Simulation summary

rhombohedral ordered In₀.₂₅Ga₀.₇₅S (R3m)
functional: HISS
theoretical widest gap near the Fermi level: 2.505 eV
theoretical gap between filled and empty levels: 2.505 eV

antifluorite Na₂Se (Fm3̄m)
functional: evGW0@r2SCAN
theoretical widest gap near the Fermi level: 3.816 eV
theoretical gap between filled and empty levels: 3.816 eV

trigonal Ba₂Bi₂Se₅ (P3̄m1), neutral selenium monovacancy (next to 3 Bi), supercell of 36 atoms
functional: rev-vdW-DF2
remark: doubtful
theoretical widest gap near the Fermi level: 0.371 eV

alpha-quartz GeO₂
functional: AM05
theoretical widest gap near the Fermi level: 3.620 eV
theoretical gap between filled and empty levels: 3.620 eV
expt.: band gap = 6.6 eV (hexagonal, quartz type)

orthorhombic Sr₂CeO₄ (Pbam), sodium incorporated on the strontium sublattice, substitution level 1/8
functional: hybrid DFT (HSE06)
remark: doubtful: the run may have ended in a false, metastable or unconverged electronic or spin state
theoretical widest gap near the Fermi level: 2.795 eV
largest spin moment on one atom: 0.283 μB

Ba3SeO6 (R-3)
functional: hybrid DFT (HSE06)
theoretical widest gap near the Fermi level: 4.636 eV
theoretical gap between filled and empty levels: 4.636 eV

monoclinic Ag₂SnSe₃ (Cm), indium incorporated on the tin sublattice, substitution level 1/6
functional: hybrid DFT (HSE06)
theoretical widest gap near the Fermi level: 0.713 eV
theoretical gap between filled and empty levels: 0.000 eV
expt.: undoped Ag2SnSe3 (phase not stated): band gap = 0.81 eV (293 K, photoelectric gap, photoconductivity)

tetragonal ordered AlP₀.₂₅As₀.₇₅ (I4̄2m), neutral aluminum antisite on the phosphorus site, supercell of 64 atoms
functional: WC
theoretical widest gap near the Fermi level: 0.300 eV
theoretical gap between filled and empty levels: 0.000 eV